Calculated properties

HSE gives Bi6 Mg10 Mn1 Te2 (space group P3m1) a calculated direct band gap of 0.78 eV.